{"formula": "Si: silicon with 2 B added and 3 Si removed, structure 28ece3", "xc": "PBEsol", "total energy change from the initial state [eV]": 0.29}